DFT results

r²SCAN gives monoclinic strontium copper oxide Sr4Cu2O7 [P2_1/c] a shear modulus μ of 61 GPa and an E-modulus of 153 GPa.
r²SCAN gives orthorhombic calcium iron oxide CaFe3O5 [Cmcm] a shear modulus μ of 82 GPa and an E-modulus of 214 GPa.
r²SCAN gives monoclinic iron titanium oxide Fe2TiO5 [C2/c] a shear modulus μ of 87 GPa and an E-modulus of 228 GPa.
r2SCAN+rVV10 gives triclinic rubidium indium sulfide Rb4In2S5 [P-1] a shear modulus μ of 9 GPa and an E-modulus of 24 GPa.
r²SCAN gives hexagonal Ta2BS [P6_3/mmc] a shear modulus μ of 130 GPa and an E-modulus of 320 GPa.
PBEsol predicts that tetragonal terbium scandium telluride TbScTe [P4/nmm] has a shear modulus μ of 38 GPa and an E-modulus of 97 GPa.
r²SCAN gives cubic tin selenide SnSe2 [Fd-3m] a shear modulus μ of 24 GPa and an E-modulus of 59 GPa.
r2SCAN+rVV10 gives V3MoO6 [R3] a shear modulus μ of 87 GPa and an E-modulus of 231 GPa.
r²SCAN predicts that triclinic V2Si2O7 [P-1] has a shear modulus μ of 79 GPa and an E-modulus of 207 GPa.
r²SCAN predicts that hexagonal Ir3Zn intermetallic [P6_3/mmc] has a shear modulus μ of 70 GPa and an E-modulus of 195 GPa.
r2SCAN+rVV10 gives rhombohedral Zn3Al2SeS5 [R3] a shear modulus μ of 29 GPa and an E-modulus of 75 GPa.
r²SCAN gives monoclinic Rb(O2)3 [C2/c] a shear modulus μ of 8 GPa and an E-modulus of 20 GPa.